| Crystal | System | Method | Remark | Result |
|---|---|---|---|---|
| CCCHCHCC* → CCHCHCC* + C* on Mo(111) | - | r2SCAN+rVV10//rev-vdW-DF2 | not checked against measurements | surface reaction energy ΔE, each adsorbate in its own cell 0.67 eV |
| elementary step SiH2N(CH3)2* + * → SiHN(CH3)2* + H* on W(110) | - | RPBE//rev-vdW-DF2 | not checked against measurements | surface reaction energy ΔE, each adsorbate in its own cell -0.25 eV |
| organosilicate glass (SiCOH) with one methyl group to three Si (modelled as Si30C10O55H30) | reaction Si-O + HF → Si-F + H-O of one molecule with one Si-O bond, mean over 3 typical bonds | r2SCAN+rVV10 | this method missed its lab check on reaction energies; the glass is a bond-switching model | ΔE_rxn (vs. free molecule + empty glass, negative = favourable) -0.06 eV |
| Co(0001) (clean surface) | reaction Hf(NMe2)4 → C8H23HfN4* + H* (by C-H scission; Hf(NMe2)4 = tetrakis(dimethylamido)hafnium) at a full inhibitor layer of (dimethylamino)trimethylsilane (bound by SiMe3(NMe2) → SiC5H14N* + ½ H2; 2.0 per nm²), less one molecule per cell,, slab cell with a surface area of 1.47 nm² | r2SCAN+rVV10 | not checked against measurements | final-state energy with products adsorbed, relative to reactants at infinite separation -2.06 eV |
| elementary step CH2CF2* + * → CHCF2* + H* on Ir(111) | - | rev-vdW-DF2 | not checked against measurements | surface reaction energy ΔE, each adsorbate in its own cell -0.15 eV |
| clean (100)-oriented TiN surface | reaction RuO4 → RuO3* + O* at a full inhibitor layer of thiophene (bound by thiophene → C4H3S* + ½ H2; 3.9 per nm²), less one molecule per cell,, slab cell with a surface area of 1.78 nm² | r2SCAN+rVV10 | not checked against measurements; its electronic state is in doubt; other bonds change too | final-state energy with products adsorbed, relative to reactants at infinite separation -6.76 eV |
| the reaction BOH* → OH* + B* on Ru(0001) | - | RPBE//rev-vdW-DF2 | not checked against measurements | surface reaction energy ΔE, each adsorbate in its own cell 1.32 eV |
| hydroxylated monoclinic ZrO2 (-111) surface with a bridging OH density of 4.5 nm⁻² | reaction O-H* + Zr(NMe2)4 → O-Zr(NMe2)3* + HNMe2 (Zr(NMe2)4 = tetrakis(dimethylamido)zirconium), slab cell with a surface area of 1.33 nm² | ωB97M-V//r2SCAN+rVV10 | not checked against measurements | final-state energy with products adsorbed, relative to reactants at infinite separation -3.59 eV; reaction energy from the separated reactants to the separated products -3.45 eV; ΔE_des (gaseous product) 0.14 eV |
| reaction Rh(Me-amd)(CO)* → Rh(Me-amd)* + CO* on Al/Rh-terminated RhAl(110) | Me-amd: N,N'-dimethylacetamidinate | r2SCAN+rVV10//rev-vdW-DF2 | this method puts whole depositions too far uphill | surface reaction energy ΔE, each adsorbate in its own cell 0.61 eV |
| bare amorphous Al2O3 | reaction Hf(NMe2)4 → Hf(NMe2)3* + NMe2* (Hf(NMe2)4 = tetrakis(dimethylamido)hafnium) at a full inhibitor layer of (dimethylamino)trimethylsilane (bound by SiMe3(NMe2) → SiC4H12N* + CH3*; 0.9 per nm²), 1.11 nm² cell | ωB97M-V//r2SCAN+rVV10 | not checked against measurements; one patch of a glass that a learned potential made | final-state energy with products adsorbed, relative to reactants at infinite separation -1.00 eV |
| the reaction Ta(NH3)I3* → Ta(NH2)I3* + H* on N-terminated ε-TaN(10-11) | - | RPBE//rev-vdW-DF2 | this method puts whole depositions too far uphill | surface reaction energy ΔE, each adsorbate in its own cell -1.06 eV |
| Si(110) surface covered with adsorbed hydrogen | reaction H(g) + H* → H2(g) (abstraction by a radical) at a surface Si atom, lateral cell area of 1.25 nm² | RPBE//r2SCAN+rVV10 | not checked against measurements | reaction energy from separated reactants to separated products -1.25 eV; reaction energy ΔE, separated reactants → adsorbed products (before desorption) -1.24 eV; desorption energy of the volatile product 0.00 eV |
| Langmuir–Hinshelwood step MoOCl4* + H* → MoOCl3* + HCl* on the Si-terminated (10-11) plane of hexagonal-phase MoSi2 | - | r2SCAN+rVV10//rev-vdW-DF2 | this method puts whole depositions too far uphill | surface reaction energy ΔE, each adsorbate in its own cell 1.09 eV |
| c-[C(CHC)CCHCHCH]* + O* → c-[C(CHC)CCCHCH]* + OH* on Rh(211) | - | RPBE//rev-vdW-DF2 | not checked against measurements | surface reaction energy ΔE, each adsorbate in its own cell 0.01 eV |
| 2×1-reconstructed clean Si(001) surface at +1.5% biaxial in-plane strain | reaction Ga (second layer) + Si (top layer) → Ga (top layer) + Si (second layer) (direct exchange between the top two layers; the two bonded atoms swap places directly, with no adatom or vacancy to help), lateral cell area of 2.44 nm² | RPBE//r2SCAN+rVV10 | not checked against measurements; a bare dimer is flat rather than buckled in some state; on this stretched face a flat dimer may be lower | reaction energy ΔE -0.44 eV; reaction energy to the product at the most stable site found -0.58 eV |
| hydrogen loss from adsorbed CH3NH2 (CH3NH2* → CH3NH* + H*) on the Ni/Si-terminated NiSi(010) slab with bulk axes b < a < c | - | optB88-vdW//rev-vdW-DF2 | not checked against measurements | surface reaction energy ΔE, each adsorbate in its own cell -0.31 eV |
| reaction Ti(C2H5)CpCl2* + H* → TiCpCl2* + C2H6* on Al-terminated Al3Ti(110) | - | rev-vdW-DF2 | this method puts whole depositions too far uphill; a bond is so stretched that an adsorbate may be little more than its pieces | surface reaction energy ΔE, each adsorbate in its own cell -1.17 eV |
| a-Si3N4 with 4.3 NH2/nm² and 4.3 NH/nm² | reaction N-H* + Mo(NtBu)2(NMe2)2 → N-Mo(NtBu)2(NMe2)* + HNMe2 (Mo(NtBu)2(NMe2)2 = bis(tert-butylimido)bis(dimethylamido)molybdenum) at a full inhibitor layer of acetylacetone (enol) (bound by Hacac + NH2* → C5H7O2* + NH3; 3.4 per nm²), less one molecule per cell,, slab cell with a surface area of 1.16 nm² | HSE06-D3(BJ)//r2SCAN+rVV10 | not checked against measurements; its edge-sharing tetrahedra may be unusually reactive; one patch of a glass that a learned potential made; the slab has a lower form | final-state energy with products adsorbed, relative to reactants at infinite separation 2.03 eV; reaction energy from the separated reactants to the separated products 1.50 eV |
| the reaction AlH2* + CuCl* → AlH2Cl* + Cu* on Cu(111) | - | r2SCAN+rVV10//rev-vdW-DF2 | this method puts whole depositions too far uphill | surface reaction energy ΔE, each adsorbate in its own cell -0.35 eV |
| reaction Al(iPr-amd)Cl* → Al(iPr-amd)* + Cl* on Al-terminated θ-CuAl2(001) | iPr-amd: N,N'-diisopropylacetamidinate | r2SCAN+rVV10//rev-vdW-DF2 | this method puts whole depositions too far uphill | surface reaction energy ΔE, each adsorbate in its own cell 0.28 eV |
| SiClN(CH3)2* → SiN(CH3)2* + Cl* on Co/Si-terminated CoSi(100) | - | rev-vdW-DF2 | not checked against measurements | surface reaction energy ΔE, each adsorbate in its own cell 0.38 eV |
| CH3CH(CH3)NC(CH2)NCH(CH3)CH3* → CH3CH(CH3)NCCH2* + CH3CH(CH3)N* on Si-terminated NiSi2(111) | - | rev-vdW-DF2 | not checked against measurements | surface reaction energy ΔE, each adsorbate in its own cell 0.47 eV |
| H atom transfer from adsorbed CH3OH to the Si-terminated Mo5Si3(110) surface, leaving CH3O* | - | optB88-vdW//rev-vdW-DF2 | not checked against measurements | surface reaction energy ΔE, each adsorbate in its own cell -1.21 eV |
| reaction Ni(dmap)* → Ni* + dmap* on Ni-terminated δ-Ni2Si(100) (axes b < a < c) | dmap: 1-dimethylamino-2-propoxide | RPBE//rev-vdW-DF2 | this method puts whole depositions too far uphill | surface reaction energy ΔE, each adsorbate in its own cell 0.06 eV |
| reaction ring-C6* → chain-C6* on Si-terminated tetragonal WSi2(112) | chain-C6: a chain of bare carbon atoms, ring-C6: a ring of bare carbon atoms | RPBE//rev-vdW-DF2 | not checked against measurements; the surface itself rearranges; a pose that displaces a surface atom is lower | surface reaction energy ΔE, each adsorbate in its own cell -1.66 eV |
| the reaction SiH2F* → SiHF* + H* on Si-terminated Mo3Si(110) | - | RPBE//rev-vdW-DF2 | not checked against measurements | surface reaction energy ΔE, each adsorbate in its own cell 0.20 eV |
| amorphous Si2N2O with 1.7 NH2, 3.4 OH and 3.4 NH per nm² | etch step (*NH)2(*O)SiF + HF(g) + H2O(g) → (*NH)2SiF2 + *OH + H2O(g) (HF breaking the Si-O back bond, with H2O as the proton's relay), at the Si that starts bonded to F at 1.59, O at 1.64, N at 1.69 and N at 1.71 Å, whose 1.64 Å bond breaks, 1.18 nm² cell | HSE06-D3(BJ)//r2SCAN+rVV10 | not checked against measurements; its edge-sharing tetrahedra may be unusually reactive; one patch of a glass that a learned potential made; one site of one small amorphous model; the surface is metastable, as it has a lower form | reaction energy from separated reactants to separated products -0.70 eV; energy of the adsorbed products relative to the separated reactants -1.21 eV; E_des of the gaseous product 0.51 eV |
| the reaction Ru(OH)* + H* → Ru* + H2O* on Ru/Si-terminated CsCl-type RuSi(110) | - | rev-vdW-DF2 | this method puts whole depositions too far uphill | surface reaction energy ΔE, each adsorbate in its own cell 0.59 eV |
| HCO* → CO* + H* on Al/Ni-terminated NiAl(110) | - | optB88-vdW//rev-vdW-DF2 | not checked against measurements | surface reaction energy ΔE, each adsorbate in its own cell -0.43 eV |
| surface reaction Ir(CH3C(O)CHC(CH2)O)(CO)2(ads) → Ir(CO)2(ads) + CH3C(O)CHC(CH2)O(ads) on IrAl(110) with mixed Al/Ir termination | - | r2SCAN+rVV10//rev-vdW-DF2 | this method puts whole depositions too far uphill | surface reaction energy ΔE, each adsorbate in its own cell -0.37 eV |
| OH-terminated amorphous SiO2 (4.1 OH nm⁻²) | reaction [C2H2N3]* + HfCp(NMe2)3 → NMe2* + [C2H2N3]Hf(C5H5)(NMe2)2 (HfCp(NMe2)3 = (cyclopentadienyl)tris(dimethylamido)hafnium) at a full inhibitor layer of 1,2,4-triazole (bound by triazole + OH* → C2H2N3* + H2O; 3.4 per nm²), slab cell with a surface area of 1.45 nm² | r2SCAN+rVV10 | not checked against measurements; one patch of a glass that a learned potential made; the separated products may be too high; the slab has a lower form | reaction energy from the separated reactants to the separated products -0.72 eV |
| HfO2(-111) (monoclinic phase, bare surface) | etch step F2(g) → F (on 1 Hf) + F (on 2 Hf) (F2 breaking its F-F bond), A = 1.31 nm² per surface cell | r2SCAN+rVV10 | not checked against measurements; other bonds change too | energy change from the separated reactants to the product -3.54 eV |